Computed values

AlGeP (P3m1) by DD-r2SCANH with spin-orbit coupling → excess of the least direct gap over the band gap by DD-r2SCANH 0.48 eV
Si$_3$C$_3$H$_4$ (Imm2) by DD-r2SCANH → excess of the least direct gap over the band gap by DD-r2SCANH 0.00 eV
Cs4BaCaH8 (P4/nmm) by DD-r2SCANH with spin-orbit coupling → excess of the least direct gap over the band gap by DD-r2SCANH 0.91 eV
Mg$_4$STe$_3$ (Pmm2) by DD-r2SCANH with spin-orbit coupling → excess of the least direct gap over the band gap by DD-r2SCANH 0.00 eV
Se3O4 (P3121) by DD-r2SCANH with spin-orbit coupling → excess of the least direct gap over the band gap by DD-r2SCANH 0.08 eV
lead monoxide (P2$_1$3) by DD-r2SCANH with spin-orbit coupling → excess of the least direct gap over the band gap by DD-r2SCANH 0.02 eV
Ag$_2$O$_4$SiZn (Pc) by DD-r2SCANH with spin-orbit coupling → excess of the least direct gap over the band gap by DD-r2SCANH 0.11 eV
Al$_2$SSe (R3m) by DD-r2SCANH with spin-orbit coupling → excess of the least direct gap over the band gap by DD-r2SCANH 1.06 eV
Al$_2$InSb$_3$ (Cmc2$_1$) by DD-r2SCANH with spin-orbit coupling → excess of the least direct gap over the band gap by DD-r2SCANH 0.00 eV
YVO4 (I41/amd) by DD-r2SCANH with spin-orbit coupling → excess of the least direct gap over the band gap by DD-r2SCANH 0.00 eV
GeO$_6$Si$_2$ (C2/c) by DD-r2SCANH with spin-orbit coupling → excess of the least direct gap over the band gap by DD-r2SCANH 0.21 eV
MoS$_8$W$_3$ (P$\bar{6}$m2) by DD-r2SCANH with spin-orbit coupling → excess of the least direct gap over the band gap by DD-r2SCANH 0.40 eV
BaO$_8$SrW$_2$ (I$\bar{4}$) by DD-r2SCANH with spin-orbit coupling → excess of the least direct gap over the band gap by DD-r2SCANH 0.04 eV
Mg$_2$N$_3$Ta (Fddd) by DD-r2SCANH with spin-orbit coupling → excess of the least direct gap over the band gap by DD-r2SCANH 0.00 eV
BeTe$_2$Zn (Pna2$_1$) by DD-r2SCANH with spin-orbit coupling → excess of the least direct gap over the band gap by DD-r2SCANH 0.00 eV
AsS$_2$SbSe (Pnma) by DD-r2SCANH with spin-orbit coupling → excess of the least direct gap over the band gap by DD-r2SCANH 0.02 eV